Computed values

Compound & Symmetry & Theory & Remark & Result \\
\hline
GaGeP & P3m1 & HSE06 & - & volume 21.3 Å³ per atom \\
La$_2$TiO$_5$ & Cmcm & HSE06+BSE & doubtful & electron–hole binding energy of the lowest direct excitonic state 0.764 eV; energy of the first bright exciton 3.952 eV; n(589 nm) with excitonic effects 2.175 \\